According to PET-OMAD-S (machine-learned potential), Pt2Si in Immm (on the lattice of Cu2Si) has a lowest optical phonon at the zone centre (negative if imaginary) of 151.7 cm⁻¹.
According to HSEsol+SOC, chalcopyrite ZnGeP2 in I-42d (-0.5% biaxial strain in the (110) plane) has a lowest optical phonon at the zone centre (negative if imaginary) of 99.16 cm⁻¹.
At the BEEF-vdW level, Pd2AgZn in Fm-3m (pressurized to 4 GPa) shows a lowest optical phonon at the zone centre (negative if imaginary) of 138.3 cm⁻¹.
At the DFT-PBEsol level, stannite-type Cu2ZnSnSe4 (biaxial ε∥ = +1%, (110) plane) shows a lowest optical phonon at the zone centre (negative if imaginary) of 57.82 cm⁻¹.
According to B1WC, ZnTiN2 in P3m1 has a lowest optical phonon at the zone centre (negative if imaginary) of 76.86 cm⁻¹.
At the DFT-r2SCAN level, ZrFeIrIn in F-43m shows a lowest optical phonon at the zone centre (negative if imaginary) of 171.6 cm⁻¹.
According to DFT-PBEsol, CaNb2O6 in C2/m (biaxial ε∥ = +0.5%, (001) plane) has a lowest optical phonon at the zone centre (negative if imaginary) of 134.8 cm⁻¹, a mean electronic relative permittivity of 4.288 and a long-wavelength refractive index (mean over directions) of 2.071. Experimentally, CaNb2O6 (fersmite, Pbcn) has a refractive index of 2.07 (at 589 nm, least principal value, natural mineral, about 6 wt% rare-earth oxides and 2 wt% TiO2).
According to PET-OMat-S (machine-learned potential), LaNiGe2Sn in I4mm has a lowest optical phonon at the zone centre (negative if imaginary) of 73.88 cm⁻¹.